DFT results

r2SCAN+rVV10 predicts that SiMe3(NHSiMe3) adsorbed on Si(100)-(2×1), with one Cl on each dimer atom (coverage 0.85 per nm², intact) has a surface distortion energy of 0.00 eV, an E_def(adsorbate) of 0.01 eV, an interaction energy (E_int) of the distorted fragments, adsorbate and surface of -0.48 eV and a nonlocal dispersion contribution to the adsorption energy of -0.37 eV. r2SCAN+rVV10 predicts that SiH3(NMe2) adsorbed on bare monoclinic HfO2(-111) (non-dissociative adsorption, θ = 0.76 nm⁻²) has a surface distortion energy of 1.71 eV, an E_def(adsorbate) of 2.52 eV, an interaction energy (E_int) of the distorted fragments, adsorbate and surface of -6.10 eV and a nonlocal dispersion contribution to the adsorption energy of -0.54 eV. r2SCAN+rVV10 predicts that pyridine adsorbed on bare wurtzite ZnO(10-10) (non-dissociative adsorption, θ = 0.75 nm⁻²) has a surface distortion energy of 0.25 eV, an E_def(adsorbate) of 0.04 eV, an interaction energy (E_int) of the distorted fragments, adsorbate and surface of -1.81 eV and a nonlocal dispersion contribution to the adsorption energy of -0.26 eV. r2SCAN+rVV10 predicts that WCl5 on the bare surface of amorphous InGaZnO4 (non-dissociative adsorption, θ = 0.86 nm⁻²) (remark: partly dissociated, with a bond stretched by over 18%; one small patch, and a learned potential made the glass; a bond of the surface opens) has a surface distortion energy of 3.93 eV, an E_def(adsorbate) of 2.59 eV, an interaction energy (E_int) of the distorted fragments, adsorbate and surface of -10.48 eV, a nonlocal dispersion contribution to the adsorption energy of -0.40 eV, a zero-point vibrational energy difference upon adsorption of 0.03 eV and a highest harmonic wavenumber of the adsorbate of 408 1/cm. r2SCAN+rVV10 predicts that HexSH adsorbed on TiN(111), with a full layer of O in the places of the next N (coverage 0.68 per nm², intact) (remark: an idealized termination) has a surface distortion energy of 0.58 eV, an E_def(adsorbate) of 0.04 eV, an interaction energy (E_int) of the distorted fragments, adsorbate and surface of -1.36 eV and a nonlocal dispersion contribution to the adsorption energy of -0.50 eV. r2SCAN+rVV10 predicts that adsorbed ZnCl2 on hydroxylated bixbyite-type In2O3(111), 3.4 bridging OH/nm² (non-dissociative adsorption, θ = 0.56 nm⁻²) (remark: a bond of the surface opens) has a surface distortion energy of 1.58 eV, an E_def(adsorbate) of 1.42 eV, an interaction energy (E_int) of the distorted fragments, adsorbate and surface of -5.48 eV, a nonlocal dispersion contribution to the adsorption energy of -0.35 eV, a zero-point vibrational energy difference upon adsorption of 0.02 eV and a highest harmonic wavenumber of the adsorbate of 376 1/cm. r2SCAN+rVV10 gives F atom adsorbed on bare AlN(10-10) (1.08/nm² coverage) a surface distortion energy of 0.92 eV, an interaction energy (E_int) of the distorted fragments, adsorbate and surface of -5.73 eV, a nonlocal dispersion contribution to the adsorption energy of -0.04 eV, a zero-point vibrational energy difference upon adsorption of 0.06 eV and a highest harmonic wavenumber of the adsorbate of 814 1/cm. r2SCAN+rVV10 predicts that SF6* on rutile TiO2(110) chlorinated with 2.6 on-top and 2.6 bridging Cl per nm² (non-dissociative adsorption, θ = 0.87 nm⁻²) has a surface distortion energy of 0.02 eV, an E_def(adsorbate) of 0.03 eV, an interaction energy (E_int) of the distorted fragments, adsorbate and surface of -0.55 eV and a nonlocal dispersion contribution to the adsorption energy of -0.36 eV. r2SCAN+rVV10 gives AlMe3 adsorbed on bare NiAl(110) (non-dissociative adsorption, θ = 1.08 nm⁻²) a surface distortion energy of 0.19 eV, an E_def(adsorbate) of 1.48 eV, an interaction energy (E_int) of the distorted fragments, adsorbate and surface of -2.73 eV and a nonlocal dispersion contribution to the adsorption energy of -0.42 eV. r2SCAN+rVV10 predicts that SiH2(NEt2)2 adsorbed on amorphous SiO2 with 4.1 Si-CH3 per nm² (coverage 0.69 per nm², intact) (remark: one small patch, and a learned potential made the glass) has a surface distortion energy of 0.02 eV, an E_def(adsorbate) of 0.03 eV, an interaction energy (E_int) of the distorted fragments, adsorbate and surface of -0.75 eV and a nonlocal dispersion contribution to the adsorption energy of -0.60 eV. r2SCAN+rVV10 gives adsorbed H2O on Ge(111):Cl with every surface Ge site bearing one Cl (non-dissociative adsorption, θ = 0.80 nm⁻²) a surface distortion energy of 0.00 eV, an E_def(adsorbate) of 0.00 eV, an interaction energy (E_int) of the distorted fragments, adsorbate and surface of -0.15 eV, a nonlocal dispersion contribution to the adsorption energy of -0.06 eV, a zero-point vibrational energy difference upon adsorption of 0.03 eV and a highest harmonic wavenumber of the adsorbate of 3890 1/cm. r2SCAN+rVV10 gives the WF6/Si0.5Ge0.5(100) adsorption system, clean p(2×2) substrate with buckled dimers (non-dissociative adsorption, θ = 0.82 nm⁻²) (remark: the gap nearly closes, so it's sensitive to the cell and method; one random arrangement of the alloy; at best metastable, as a reacted form is lower in r2SCAN+rVV10) a surface distortion energy of 0.72 eV, an E_def(adsorbate) of 1.58 eV, an interaction energy (E_int) of the distorted fragments, adsorbate and surface of -3.33 eV and a nonlocal dispersion contribution to the adsorption energy of -0.28 eV. r2SCAN+rVV10 predicts that AlCl3 on an initially clean (100) surface of TaC (non-dissociative adsorption, θ = 0.78 nm⁻²) has a surface distortion energy of 0.36 eV, an E_def(adsorbate) of 1.06 eV, an interaction energy (E_int) of the distorted fragments, adsorbate and surface of -4.40 eV, a nonlocal dispersion contribution to the adsorption energy of -0.52 eV, a zero-point vibrational energy difference upon adsorption of 0.03 eV and a highest harmonic wavenumber of the adsorbate of 695 1/cm. r2SCAN+rVV10 predicts that Al(NMe2)3 adsorbed on Ir(111), with a quarter layer of O in fcc hollows (2×2) (non-dissociative adsorption, θ = 0.98 nm⁻²) has a surface distortion energy of 0.29 eV, an E_def(adsorbate) of 1.67 eV, an interaction energy (E_int) of the distorted fragments, adsorbate and surface of -5.48 eV and a nonlocal dispersion contribution to the adsorption energy of -1.10 eV. r2SCAN+rVV10 gives atomic F adsorbed on bare cubic TaN(100), distorted (0.65/nm² coverage) (remark: distant slab atoms move, so it may depend on the cell's size; the thin slab distorts; the surface is metastable, as it has a lower form) a surface distortion energy of 0.33 eV, an interaction energy (E_int) of the distorted fragments, adsorbate and surface of -6.26 eV, a nonlocal dispersion contribution to the adsorption energy of -0.06 eV, a zero-point vibrational energy difference upon adsorption of 0.06 eV and a highest harmonic wavenumber of the adsorbate of 561 1/cm. r2SCAN+rVV10 gives the MoCl5 adsorption complex on OH-covered amorphous Al2O3, with 7.2 OH groups/nm² (non-dissociative adsorption, θ = 0.90 nm⁻²) (remark: one small patch, and a learned potential made the glass; the surface is metastable, as it has a lower form) a surface distortion energy of 0.39 eV, an E_def(adsorbate) of 0.54 eV, an interaction energy (E_int) of the distorted fragments, adsorbate and surface of -2.89 eV, a nonlocal dispersion contribution to the adsorption energy of -0.49 eV, a zero-point vibrational energy difference upon adsorption of 0.02 eV and a highest harmonic wavenumber of the adsorbate of 419 1/cm. r2SCAN+rVV10 predicts that PhSH adsorbed on diamond(100)-(2×1), with one H on each dimer atom (non-dissociative adsorption, θ = 0.99 nm⁻²) has a surface distortion energy of 0.00 eV, an E_def(adsorbate) of 0.00 eV, an interaction energy (E_int) of the distorted fragments, adsorbate and surface of -0.52 eV and a nonlocal dispersion contribution to the adsorption energy of -0.40 eV. r2SCAN+rVV10 predicts that hexafluoroacetylacetone (enol) adsorbed on bare Ru(0001) (non-dissociative adsorption, θ = 0.99 nm⁻²) has a surface distortion energy of 0.25 eV, an E_def(adsorbate) of 2.55 eV, an interaction energy (E_int) of the distorted fragments, adsorbate and surface of -5.60 eV and a nonlocal dispersion contribution to the adsorption energy of -0.92 eV. r2SCAN+rVV10 gives SiMe4 adsorbed on bare RuAl(110) (coverage 1.00 per nm², intact) a surface distortion energy of 0.03 eV, an E_def(adsorbate) of 0.07 eV, an interaction energy (E_int) of the distorted fragments, adsorbate and surface of -0.81 eV and a nonlocal dispersion contribution to the adsorption energy of -0.40 eV. r2SCAN+rVV10 predicts that Hf(OEt)4 adsorbed on bare W(110) (coverage 0.67 per nm², intact) has a surface distortion energy of 0.58 eV, an E_def(adsorbate) of 3.02 eV, an interaction energy (E_int) of the distorted fragments, adsorbate and surface of -7.60 eV and a nonlocal dispersion contribution to the adsorption energy of -1.26 eV. r2SCAN+rVV10 predicts that OH adsorption on fluorinated rutile-phase SnO2(110) (4.7 F_t and 4.7 F_br per nm²) (non-dissociative adsorption, θ = 0.78 nm⁻²) has a surface distortion energy of 0.62 eV, an E_def(adsorbate) of 0.01 eV, an interaction energy (E_int) of the distorted fragments, adsorbate and surface of -1.26 eV, a nonlocal dispersion contribution to the adsorption energy of -0.14 eV, a zero-point vibrational energy difference upon adsorption of 0.10 eV and a highest harmonic wavenumber of the adsorbate of 3285 1/cm. r2SCAN+rVV10 gives InMe3 adsorbed on bare hexagonal La2O3(0001) (non-dissociative adsorption, θ = 0.83 nm⁻²) a surface distortion energy of 0.12 eV, an E_def(adsorbate) of 0.13 eV, an interaction energy (E_int) of the distorted fragments, adsorbate and surface of -1.98 eV and a nonlocal dispersion contribution to the adsorption energy of -0.45 eV. r2SCAN+rVV10 predicts that HF adsorbed on hydroxylated MgO(111), with 13.1 bridging OH per nm² (coverage 1.09 per nm², intact) (remark: at best metastable, as a reacted form is lower in r2SCAN+rVV10) has a surface distortion energy of 0.31 eV, an E_def(adsorbate) of 0.26 eV, an interaction energy (E_int) of the distorted fragments, adsorbate and surface of -1.45 eV, a nonlocal dispersion contribution to the adsorption energy of -0.07 eV, a zero-point vibrational energy difference upon adsorption of 0.06 eV and a highest harmonic wavenumber of the adsorbate of 2197 1/cm. r2SCAN+rVV10 gives SiMe3(NHSiMe3) adsorbed on amorphous Si3N4 with 4.3 NH2 and 4.3 NH per nm² (non-dissociative adsorption, θ = 0.86 nm⁻²) (remark: one small patch, and a learned potential made the glass; the surface is metastable, as it has a lower form) a surface distortion energy of 0.05 eV, an E_def(adsorbate) of 0.04 eV, an interaction energy (E_int) of the distorted fragments, adsorbate and surface of -0.90 eV and a nonlocal dispersion contribution to the adsorption energy of -0.61 eV. r2SCAN+rVV10 gives SiH4 on clean monoclinic ZrO2(001) (non-dissociative adsorption, θ = 0.93 nm⁻²) (remark: the surface is metastable, as it has a lower form; at best metastable, as a reacted form is lower in r2SCAN+rVV10; a bond of the surface opens) a surface distortion energy of 1.31 eV, an E_def(adsorbate) of 2.17 eV, an interaction energy (E_int) of the distorted fragments, adsorbate and surface of -5.03 eV, a nonlocal dispersion contribution to the adsorption energy of -0.28 eV, a zero-point vibrational energy difference upon adsorption of 0.11 eV and a highest harmonic wavenumber of the adsorbate of 2270 1/cm. r2SCAN+rVV10 gives MoOCl4 on clean C54-TiSi2(001) (non-dissociative adsorption, θ = 0.64 nm⁻²) (remark: partly dissociated, with a bond stretched by over 18%; the thin slab distorts; the surface is metastable, as it has a lower form; at best metastable, as a reacted form is lower in r2SCAN+rVV10) a surface distortion energy of 0.76 eV, an E_def(adsorbate) of 5.35 eV, an interaction energy (E_int) of the distorted fragments, adsorbate and surface of -12.99 eV, a nonlocal dispersion contribution to the adsorption energy of -0.63 eV, a zero-point vibrational energy difference upon adsorption of 0.00 eV and a highest harmonic wavenumber of the adsorbate of 707 1/cm. r2SCAN+rVV10 gives AlMe2Cl adsorbed on bare zinc-blende ZnS(110) (coverage 0.82 per nm², intact) a surface distortion energy of 0.39 eV, an E_def(adsorbate) of 0.57 eV, an interaction energy (E_int) of the distorted fragments, adsorbate and surface of -2.57 eV and a nonlocal dispersion contribution to the adsorption energy of -0.36 eV. r2SCAN+rVV10 gives tBuSH adsorbed on bare Cu(111) (non-dissociative adsorption, θ = 1.14 nm⁻²) a surface distortion energy of 0.06 eV, an E_def(adsorbate) of 0.03 eV, an interaction energy (E_int) of the distorted fragments, adsorbate and surface of -1.11 eV and a nonlocal dispersion contribution to the adsorption energy of -0.44 eV. r2SCAN+rVV10 gives CpH adsorbed on bare CoSi2(111), ending in a Si-Co-Si trilayer (non-dissociative adsorption, θ = 0.91 nm⁻²) a surface distortion energy of 0.52 eV, an E_def(adsorbate) of 2.23 eV, an interaction energy (E_int) of the distorted fragments, adsorbate and surface of -4.30 eV and a nonlocal dispersion contribution to the adsorption energy of -0.48 eV. r2SCAN+rVV10 gives SiH3(NMe2) adsorbed on fluorinated β-Ga2O3(010), with 2.9 terminal F and 8.7 bridging F per nm² (non-dissociative adsorption, θ = 0.73 nm⁻²) (remark: the surface is metastable, as it has a lower form) a surface distortion energy of 1.42 eV, an E_def(adsorbate) of 1.32 eV, an interaction energy (E_int) of the distorted fragments, adsorbate and surface of -4.54 eV and a nonlocal dispersion contribution to the adsorption energy of -0.48 eV. r2SCAN+rVV10 gives HNMe2 adsorbed on bare In0.5Ga0.5As(110) (non-dissociative adsorption, θ = 0.69 nm⁻²) (remark: the alloy is an ordered stand-in) a surface distortion energy of 0.25 eV, an E_def(adsorbate) of 0.04 eV, an interaction energy (E_int) of the distorted fragments, adsorbate and surface of -1.75 eV and a nonlocal dispersion contribution to the adsorption energy of -0.27 eV. r2SCAN+rVV10 predicts that Mo(110) with adsorbed HCl and no other surface species or termination layer (non-dissociative adsorption, θ = 0.89 nm⁻²) (remark: at best metastable, as a reacted form is lower in r2SCAN+rVV10) has a surface distortion energy of 0.05 eV, an E_def(adsorbate) of 0.00 eV, an interaction energy (E_int) of the distorted fragments, adsorbate and surface of -0.48 eV, a nonlocal dispersion contribution to the adsorption energy of -0.17 eV, a zero-point vibrational energy difference upon adsorption of 0.03 eV and a highest harmonic wavenumber of the adsorbate of 2758 1/cm.